Computed values

- triclinic C10H22I2N10NiS2 in P-1: r2SCAN+rVV10 Ni 3d orbital occupancy per atom 8.3, mean energy of the filled nickel 3d states measured from the valence band edge -1.59 eV, C 2p orbital occupancy per atom 2.8, mean energy of the filled carbon 2p states measured from the valence band edge -5.51 eV, N 2p orbital occupancy per atom 3.6, mean energy of the filled nitrogen 2p states measured from the valence band edge -5.81 eV